Simulation summary

| compound | symmetry | system | method | remark | result |
|---|---|---|---|---|---|
| rhombohedral Rh-Cu-Zn compound Rh2Cu2Zn3 | R-3m | (0001) facet, 18.1 Å film | WC | doubtful: it includes the strain energy of another functional's geometry | surface formation energy 1.59 J/m² |
| orthorhombic MgCdZn4O6 (magnesium cadmium zinc oxide) | Cmmm | - | PBEsol | doubtful: it relaxed to a cell whose proportions differ from the given one's by over 8% | transverse elastic wave velocity in the polycrystal 3.250 km/s; θD^el 497.3 K |
| B2 potassium fluoride | - | (110) facet, 6.7 Å film | r2SCAN | - | surface formation energy 0.38 J/m² |
| monoclinic GaIn3N2As2 | Cm | (010) facet, 3.8 Å film | r2SCAN | - | surface formation energy 0.49 J/m² |